| Crystal | System | Method | Remark | Segregation energy from a substitutional site in bulk IrAl (negative if bound) (most stable site) [eV] |
|---|---|---|---|---|
| W substituting for Ir at the Σ3 (111)[1-10] symmetric tilt grain boundary in CsCl-type IrAl | one solute atom per 0.62 nm² | r²SCAN | not checked against measurements | 0.37 |